DFT results

| Crystal | Symmetry | System | Functional | Remark | Result |
|---|---|---|---|---|---|
| NH₂ dissociation to NH + H on Mo(110) with 12.5 preadsorbed NH per nm² | - | 1.12 nm² cell | harmonic transition-state theory on r2SCAN+rVV10//rev-vdW-DF2 | the same calculation in rev-vdW-DF2 missed its lab check on clean surfaces' barriers; the layer rearranges into a higher form than its reference, and a lower one may exist; the barrier may be too high, as the path starts above the reactants' lowest state | log10 of the reverse reaction rate per site in s⁻¹ at unit coverages and 300 °C 0.8 |
| wurtzite AlN with Gd on 8.33% of the cation sites | - | (0001) film at -1% biaxial strain, one quasi-random Al44Gd4N48 cell, single domain | r²SCAN | not checked against measurements | piezoelectric stress coefficient e33 1.37 C m⁻²; piezoelectric stress coefficient e31 -0.66 C m⁻²; piezoelectric stress coefficient e15 -0.41 C m⁻²; piezoelectric modulus e31,f of a laterally clamped film -1.11 C m⁻² |
| amorphous InGaZnO_x (In/Ga/Zn molar ratio 2/1/1) | - | O atom (bonded to 2 In and 2 Zn; 3.37 Å from the defect) at interstitial H (charge -1; as H on metal; nearest metals Ga at 1.8 Å, In at 2.1 Å, Zn at 2.6 Å, Zn at 2.7 Å and In at 3.0 Å) | HSE06 on r2SCAN geometries | such values missed their lab check; a learned potential made the glass; usually not the lowest form at this charge | ¹⁷O quadrupolar coupling constant C_Q 2.41 MHz |
| bare Ru(0001) surface relative to amorphous TiO₂ with 4.1 OH nm⁻² | - | initial uptake of RuO4 with no inhibitor, precursor at 10 Pa | transition-state theory on optB88-vdW//r2SCAN+rVV10 (no better than guessing on published processes) | r2SCAN+rVV10 missed its lab check on sticking probabilities; first steps on ideal surfaces, not a film's selectivity; one patch of a glass that a learned potential made; the limits are for a further step that takes 1 s or no time; this approach missed its lab check on selectivity; uptake on Ru(0001) may be too high | lower bound on log10(r_uptake on Ru(0001) / r_uptake on TiO₂) at 150 °C 12.0; lower bound on log10(r_uptake on Ru(0001) / r_uptake on TiO₂) at 250 °C 10.6; lower bound on log10(r_uptake on Ru(0001) / r_uptake on TiO₂) at 350 °C 9.7; upper bound on log10 of the uptake-rate ratio, Ru(0001) to TiO₂, at 150 °C 20.5; upper bound on log10 of the uptake-rate ratio, Ru(0001) to TiO₂, at 250 °C 20.0; upper bound on log10 of the uptake-rate ratio, Ru(0001) to TiO₂, at 350 °C 19.6 |
| amorphous InGaZnO_x (In/Ga/Zn molar ratio 1/1/2) | - | O atom (bonded to 2 In and 2 Zn; 2.81 Å from the defect) at interstitial H (charge -1; as H on metal; nearest metals Zn at 1.7 Å, In at 2.0 Å, Zn at 2.5 Å, Ga at 3.1 Å and Zn at 3.1 Å) | LAK on r2SCAN geometries | such values missed their lab check; a learned potential made the glass; usually not the lowest form at this charge | ¹⁷O quadrupolar coupling constant C_Q 0.79 MHz |
| surface reaction MoF₆* + SiH₃* ⟶ MoF₅* + SiH₃F* on the Si-terminated tetragonal MoSi₂(112) slab | - | - | optB88-vdW//rev-vdW-DF2 | the same calculation in rev-vdW-DF2 missed its lab check; the saddle is only one stage's, and another may be higher; DFT didn't follow the whole path | energy barrier measured from the isolated adsorbed reactants 1.62 eV |
| a single Ru adatom at a B step (with a triangular microfacet), with Mn in every third site of its edge, of Ru(0001) | - | - | transition-state theory on r2SCAN+rVV10 with PBEsol's prefactor | this method missed its lab check on barriers; the program warned about an electronic state; functionals disagree on its spin; the added element's arrangement is assumed | step-edge diffusion hop rate per path along the lower side of the step at 25 °C 0.00043 s⁻¹; step-edge diffusion hop rate per path along the lower side of the step at 100 °C 0.56 s⁻¹; step-edge diffusion hop rate per path along the lower side of the step at 250 °C 2000 s⁻¹; step-edge diffusion hop rate per path along the lower side of the step at 400 °C 190000 s⁻¹ |
| SiCl adsorbed on Si-terminated C49-TiSi2(021) (axes a < c < b) | - | - | rev-vdW-DF2 | - | d_min(Si_ads-Si_surf) 2.51 Å; nearest surface Ti distance from adsorbate Si 2.68 Å; Si–Cl bond length in the adsorbate 2.09 Å |
| Ga_i in a-C:H with 36 at.% H | - | charge 0, mean over cells' lowest sites | r²SCAN | not checked against measurements; the glass is a bond-switching model; charge or spin leaves the guest in some cells; the glass settled further in some cells | formation energy in the Ga-rich limit (bulk Ga reference) 2.00 eV; incorporation energy relative to an isolated Ga atom -0.84 eV |
| amorphous Al₂O₃ with a surface OH density of 7.2 nm⁻² | - | surface O atom (bonded to H and Al, and to Al of the adsorbate; 0.2 Å below the adsorbate-free surface's top heavy atom) beside reacted AlMe3 (split into C2H6Al (on O) and CH3 (on Al)), coverage 0.90 per nm² | r2SCAN ΔSCF on r2SCAN+rVV10 geometries | its lab check passed, but had no case like this; one small patch, and a learned potential made the glass; the surface is metastable, as it has a lower form; other products may be lower | EB(O 1s) (adsorbate-free surface E_vac = 0, calibrated to one experimental line) 537.93 eV; O 1s BE shift from the substrate signal 1.90 eV; initial-state contribution to the O 1s core-level shift relative to the substrate peak 0.93 eV; relaxation contribution to the O 1s chemical shift with respect to the substrate peak 0.97 eV |
| clean W(110) surface | - | reaction AlMe2(OiPr) → AlC4H10O* + CH3* (AlMe2(OiPr) = isopropoxodimethylaluminium), 1.13 nm² cell | rev-vdW-DF2//r2SCAN+rVV10 | r2SCAN+rVV10 missed its lab check on barriers; an unconfirmed saddle | activation energy from the adsorbed state 0.03 eV; TS energy relative to separated reactants -2.55 eV |
| hafnium dioxide (HfO₂) | Pca2₁ | N-Si pair (NO–SiHf), in its lowest form at each charge | HSE | not checked against measurements | V_rel (q = +1, EF = VBM) 2.2 Å³; relaxation volume ΔV_rel of the +1 charge state, Fermi energy at the conduction band edge 3.6 Å³; slope of defect formation energy vs. (001) biaxial tensile strain, charge state +1, Fermi level at VBM 15 meV/%; dE_f/dε (uniaxial stress ∥ [100], tensile ε > 0, q = +1, EF = E_VBM) -23 meV/% |
| gas-phase dissociation Cu(acac)(OH2)⁺ → Cu(acac) + H2O⁺ | - | acac: acetylacetonato | ωB97M-V//ωB97X-D3(BJ) | not checked against measurements; the double hybrid and the other functionals disagree; a structure keeps a stray imaginary mode | dissociation energy D_0 6.41 eV |
| hydroxylated (101) face of α-cristobalite SiO₂ with 4.9 OH nm⁻² present as single silanols | - | band of the bend of OH bonded to Si (the 3rd highest in wavenumber of 3 such; one mode per cell) at the reacting site after the step O-H* + SiMe2(NMe2)2 → O-SiMe(NMe2)2* + CH4, 1.6 nm² cell | rev-vdW-DF2 | such values missed their lab check in r2SCAN+rVV10; the product may have lower forms; less sure, as it couples to atoms that were held | ν̃_harm 902 cm^-1 |
| amorphous InGaZnO₄ with a low mass density of 5.53 g cm⁻³ | - | Ga atom (bonded to 4 O at 1.84 to 1.87 Å) (the higher in coupling of 2 such), defect-free, quenched sample 4 | LAK on r2SCAN geometries | such values missed their lab check; a learned potential made the glass; the sign means little, as η is near 1 | ⁷¹Ga NMR quadrupolar coupling parameter C_Q -10.3 MHz |
| iridium (Ir) | Fm3̄m | interstitial-interstitial C–H complex, 108-site supercell, 4.08 Å apart, sharing 1 host neighbour, C beside 6 Ir, H beside 6 Ir | PBEsol on rescaled r2SCAN geometries | not checked against measurements | Eb (positive if bound) -0.127 eV |
| aluminium antimonide (AlSb) | F4̄3m | intrinsic stacking fault (ISF) on (111) | LDA on r2SCAN geometries | - | electron potential-energy step across the fault, towards the cation face 0.007 eV |
| Gd- and Ta-codoped o-HfO₂ (Pca2₁), Gd at 12.5% and Ta at 12.5% of the cation sublattice | - | stress-free, one quasi-random Hf24Gd4Ta4O64 cell, single domain, axis 1 the long one and 3 along the polarization as counted from fluorite | HSE | not checked against measurements | piezoelectric stress coefficient e33 -1.66 C m⁻²; piezoelectric stress coefficient e31 -2.52 C m⁻²; piezoelectric stress coefficient e32 -1.66 C m⁻²; piezoelectric stress coefficient e15 -0.41 C m⁻²; piezoelectric stress coefficient e24 0.60 C m⁻² |
| neutral loss of Cl from rearranged gaseous TaCl₄(OCH₂CF₃)⁺ yielding the fragment ion TaCl₃(OCH₂CF₃)⁺ | - | - | ωB97M-V//ωB97X-D3(BJ) | not checked against measurements | dissociation energy D_0 0.61 eV |
| reaction Ti(HN(CH3)2)(N(CH3)2)2(NH2)(Cp)* → Ti(N(CH3)2)2(NH2)(Cp)* + HN(CH3)2* on N/Ti-terminated TiN(100) | - | - | harmonic transition-state theory on RPBE//rev-vdW-DF2 | - | log10 of the rate constant of the forward reaction in s⁻¹ at 200 °C 13.0; log10 of the rate constant of the forward reaction in s⁻¹ at 300 °C 13.1; log10 of the rate constant of the forward reaction in s⁻¹ at 400 °C 13.1; log10 of the reverse reaction rate per site in s⁻¹ at unit coverages and 300 °C -0.6 |
| CN* on Si-terminated IrSi(011) (axis setting b < a < c) | - | 1.57 nm² cell | r2SCAN+rVV10//rev-vdW-DF2 | not checked against measurements; the surface itself rearranges; lies above a mixture of thinner and denser layers in rev-vdW-DF2 | adsorbate formation energy, averaged over all adsorbates at 8.9/nm², with respect to CH₄(g), NH₃(g) and H₂(g) 2.89 eV |
| (001)Si/SiO₂ structure (model no. 3) | - | Si atom (bonded to 1 F at 1.61 Å and 3 Si at 2.36 to 2.42 Å; bonded to the added F; 0.8 Å into the Si from the interface) at a Si dangling bond (backed by three Si) with added F (charge 0; 0.1 Å into the Si from the interface) in a stack | HSE | one small model of the interface | Si IAO charge (ground state) 0.62 e |
| molybdenum monophosphide (MoP) | P6̄m2 | P-site Ru (RuP), rich limits set by the pure elements or spontaneous vacancies, ignoring other compounds | RPBE on r2SCAN geometries | not checked against measurements | dissolution energy of Ru from bulk Ru (Mo-rich) 2.98 eV; dissolution energy of Ru from bulk Ru (P-rich) 4.24 eV |
| orthorhombic antipolar ZrO₂ (space group No. 61, Pbca) containing lutetium on 12.5% and tantalum on 12.5% of its cation sites | - | stress-free, one quasi-random Zr24Lu4Ta4O64 cell | r2SCAN+rVV10 | not checked against measurements | energy referenced to the polar Pca21 structure -14.5 meV per formula unit |